- defect complex of N_O and H near the interface of amorphous HfO2 on amorphous In3GaZn2O8, 6.4 Å into the amorphous In3GaZn2O8 from interface 1: HISS (remark: one site in one model; the passivant doesn't stay bonded at the defect; includes a wider rearrangement of the stack; the same calculation in HSE06 missed its lab check) transition level above valence band of amorphous In3GaZn2O8 (+4/+3) 1.94 eV, transition level above valence band of amorphous In3GaZn2O8 (+3/0) 2.16 eV
- zincblende AlAs in F-43m, No. 216, interstitial oxygen atom (O_i), neutral: r²SCAN + T-matrix and Boltzmann transport (remark: this method missed its lab check; rough, as an atom is too loosely held to be harmonic) lattice thermal conductivity at 300 K (1e17 defects/cm³) 100 W/(m K), lattice thermal conductivity at 300 K (1e18 defects/cm³) 98.3 W/(m K), lattice thermal conductivity at 300 K (1e19 defects/cm³) 84.0 W/(m K), lattice thermal conductivity at 300 K (1e20 defects/cm³) 45.0 W/(m K), lattice thermal conductivity at 300 K (1e21 defects/cm³) 16.6 W/(m K)
- MoC in P-6m2, No. 187, vacancy-mediated migration of ruthenium, on C's site, paired with a vacancy of C: r²SCAN (remark: not checked against measurements; an upper bound; activation energies built on it missed their lab check) migration barrier (within the (001) plane) 3.16 eV, upper bound on the migration barrier (in all three dimensions) 4.51 eV, top of the highest hop in which the guest moves (above the lowest guest-vacancy pair) 1.03 eV
- free-standing rutile (P42/mnm) TiO2(001) slab with 7 cation layers, bare: r²SCAN on r²SCAN+rVV10 geometries (remark: not checked against measurements; these methods wrongly put other TiO2 phases below rutile) energy relative to the bulk rutile (P42/mnm) phase 629.3 meV per cation
- CH3CH(CH)NC(CH3)O* + O* -> CH3CH(C)NC(CH3)O* + OH* on Co (0001): harmonic transition-state theory on optB88-vdW//rev-vdW-DF2 (remark: the same calculation in rev-vdW-DF2 missed its lab check on barriers) log10 of the forward rate constant in s⁻¹ (200 °C, per site at unit coverages) 1.1, log10 of the forward rate constant in s⁻¹ (300 °C, per site at unit coverages) 3.3, log10 of the forward rate constant in s⁻¹ (400 °C, per site at unit coverages) 4.8, log10 of the backward rate constant in s⁻¹ (300 °C, per site at unit coverages) 4.8
- α-Al2O3 in R-3c, No. 167, interstitial chlorine diffusion, path: the lowest for long-range travel, charge +1: r²SCAN (remark: not checked against measurements) migration barrier 1.62 eV
- Be-doped anatase TiO2 with 1 Be on the Ti sublattice and 2 H at interstitial sites per 8 f.u., lowest arrangement found, stress-free, space group P1, the ideal anatase cell's axes a ≤ b: r²SCAN+rVV10 (remark: not checked against measurements) lattice constant a 3.659 Å, lattice constant b 3.825 Å, lattice constant c 9.622 Å, volume per formula unit 33.65 Å³, largest deviation of a cell angle from 90° 1.8 degrees
- Al solute at the fcc Ir Σ3 (112)[1-10] STGB, substituting for Ir, 2.76 solute atoms per nm²: LAK + Landauer transport (remark: the same calculation in r2SCAN missed its lab check on pure metals' clean boundaries; may not be converged) specific resistance added to the clean boundary's 0.159 fΩ m², specific resistance 0.762 fΩ m², mean electron reflection probability 60.0 %, Landauer conductance per area 0.7873 ×10¹⁵ S/m²